Simulation summary

| Compound | Space group | Method | Average volume per atom [A^3/atom] |
|---|---|---|---|
| O7Sc2SiTi | Cm, monoclinic | GGA-PBE | 12.6 |
| CHfNTa | R3m, rhombohedral | SevenNet-0 (machine-learned potential) | 11.6 |